Computed values

PBE+D3(BJ) gives trigonal Nb3MoS7Se (#156) a formation energy per atom of -1.07 eV atom⁻¹.
PET-OMat-S (machine-learned potential) predicts that Zn2SbBr (R-3m) has a formation energy per atom of -0.17 eV atom⁻¹.
MACE-MPA-0 (machine-learned potential) gives cubic AuInCr4Se8 (#216) a formation energy per atom of -0.49 eV atom⁻¹.
LDA predicts that cubic CoNiSi (#216) has a formation energy per atom of -0.08 eV atom⁻¹.